crystal & system & theory & remark & result \\
\hline
amorphous InGaZnO_x (In/Ga/Zn molar ratio 3/2/1) & In atom (bonded to 6 O; to 5 O without the defect; 2.45 Å from the defect) at interstitial H (charge +1; as a hydroxyl; nearest metals In at 2.4 Å, In at 2.6 Å, Ga at 2.6 Å, Ga at 2.6 Å and Zn at 2.7 Å) & HSE06 on r²SCAN geometries & such values missed their lab check, which had only other elements; a learned potential made the glass & quadrupole coupling C_Q of ¹¹⁵In -247 MHz \\
amorphous In-Ga-Zn oxide (In:Ga:Zn = 2:1:2) & In atom (bonded to 6 O; 2.84 Å from the defect) at interstitial H (charge -1; as a hydroxyl; nearest metals Zn at 2.3 Å, In at 2.5 Å, Zn at 2.5 Å, In at 2.6 Å and Ga at 2.7 Å) & r2SCAN meta-GGA & such values missed their lab check, which had only other elements; a learned potential made the glass; it may ionize in a larger cell; metals trap two of the electrons, and in HSE06 such forms are almost never as stable as charge +1; includes a lasting rearrangement of the glass & quadrupole coupling C_Q of ¹¹⁵In 151 MHz; field-gradient asymmetry η 0.86 \\
amorphous In-Ga-Zn oxide (In:Ga:Zn = 3:1:2) & In atom (bonded to 5 O at 2.05 to 2.34 Å), defect-free, quenched sample 5 & LAK on r²SCAN geometries & such values missed their lab check, which had only other elements; a learned potential made the glass & quadrupole coupling C_Q of ¹¹⁵In -138 MHz \\
low-density amorphous InGaZnO$_4$ (5.53 g/cm³) & In atom (bonded to 4 O and 1 H; to 5 O without the defect; 1.91 Å from the defect) at an O vacancy holding two H (charge +2; as one H on metal and a hydroxyl; the missing O was bonded to 1 In, 1 Ga and 1 Zn; nearest metals Zn at 1.9 Å, In at 2.1 Å, Ga at 2.7 Å, Zn at 3.4 Å and Zn at 3.4 Å) & LAK on r²SCAN geometries & such values missed their lab check, which had only other elements; a learned potential made the glass & quadrupole coupling C_Q of ¹¹⁵In 257 MHz \\
amorphous In-Ga-Zn oxide (In:Ga:Zn = 2:1:1) & In atom (bonded to 5 O at 2.02 to 2.52 Å), defect-free, quenched sample 2 & r²SCAN with semicore states & such values missed their lab check, which had only other elements; a learned potential made the glass & quadrupole coupling C_Q of ¹¹⁵In -242 MHz \\
amorphous InGaZnO_x (In/Ga/Zn molar ratio 5/1/3) & In atom (bonded to 5 O and 1 H; to 6 O without the defect; 2.06 Å from the defect) at an O vacancy holding two H (charge 0; as two H on metals; the missing O was bonded to 2 In and 1 Zn; nearest metals In at 2.1 Å, In at 2.1 Å, Zn at 2.2 Å, In at 3.2 Å and Zn at 3.2 Å) & r2SCAN meta-GGA & such values missed their lab check, which had only other elements; a learned potential made the glass & quadrupole coupling C_Q of ¹¹⁵In -160 MHz; field-gradient asymmetry η 0.24 \\
non-crystalline In-Ga oxide of metal composition In:Ga = 3:1 & In atom (bonded to 6 O at 2.07 to 2.49 Å), pristine structure from quench run 2 & HSE06 on r²SCAN geometries & such values missed their lab check, which had only other elements; a learned potential made the glass & quadrupole coupling C_Q of ¹¹⁵In -306 MHz \\
non-crystalline In-Ga oxide of metal composition In:Ga = 1:2 & In atom (bonded to 5 O; 3.89 Å from the defect) at an O vacancy holding one H (charge -1; as H on metal; the missing O was bonded to 4 In; nearest metals In at 2.0 Å, In at 2.1 Å, In at 2.2 Å, In at 2.8 Å and Ga at 3.3 Å) & r2SCAN meta-GGA & such values missed their lab check, which had only other elements; a learned potential made the glass; metals trap two of the electrons, and in HSE06 such forms are almost never as stable as charge +1 & quadrupole coupling C_Q of ¹¹⁵In -137 MHz; field-gradient asymmetry η 0.56 \\